Computed values

formula & space group & system & method & calculated smallest valence-to-conduction band gap at the same k-point [eV] \\
\hline
SnTaNbO6 & Cm & (010) surface, 5.8 Å film & HSEsol & 3.912 \\
Na$_{2}$AgCl$_{3}$ & Immm & (0 1 0) slab, 11.1 Å film & HSEsol & 4.192 \\